DFT results

monoclinic hafnium dioxide (P21/c, monoclinic), Ti_Hf, charge +1, spin 1/2, about C1 symmetry, nucleus: Hf with 7 O at 2.03 to 2.27 Å, 2.27 Å from the atom with the most spin by DD-PBE0 on HSE06 geometries (remark: hardly checked against measurements for such a metal; the isotropic part lacks core polarization) -> A_iso(¹⁷⁷Hf) -12.1 MHz, dipolar ¹⁷⁷Hf hyperfine coupling constant T (A∥ = a_iso + 2T) -0.58 MHz
ordered Hf0.5Zr0.5O2 (Pc, monoclinic), V_O-V_O associate, polar orthorhombic phase, Hf and Zr in alternate (001) planes, charge +1, spin 1/2, on the O site with 1 Hf and 2 Zr at a mean 2.11 Å and the O site with 2 Hf and 2 Zr at a mean 2.19 Å, about C1 symmetry, nucleus: Hf with 7 O at 2.04 to 2.26 Å, 6.5 Å from the atom with the most spin by DD-PBE0 on HSE06 geometries (remark: the isotropic part lacks core polarization) -> A_iso(¹⁷⁷Hf) 11.1 MHz, dipolar ¹⁷⁷Hf hyperfine coupling constant T (A∥ = a_iso + 2T) 0.35 MHz
hafnon (hafnium(IV) silicate), B_Si, charge 0, spin 1/2, about Cs symmetry, nucleus: Hf with 8 O at 2.11 to 2.33 Å, 3.94 Å from the atom with the most spin by DD-PBE0 on HSE06 geometries (remark: the isotropic part lacks core polarization) -> A_iso(¹⁷⁷Hf) -2.72 MHz, dipolar ¹⁷⁷Hf hyperfine coupling constant T (A∥ = a_iso + 2T) 0.21 MHz
InGaZnO4 (indium gallium zinc oxide) (P2/m, monoclinic), V_Ga-Hf_In associate, Ga and Zn ordered in rows, charge -1, spin 1/2, on the In site with 6 O at a mean 2.19 Å, about C1 symmetry, nucleus: Hf with 7 O at 1.97 to 2.41 Å, part of the defect, 4.5 Å from the atom with the most spin by HSE (remark: the isotropic part lacks core polarization) -> A_iso(¹⁷⁷Hf) -0.26 MHz, dipolar ¹⁷⁷Hf hyperfine coupling constant T (A∥ = a_iso + 2T) 0.05 MHz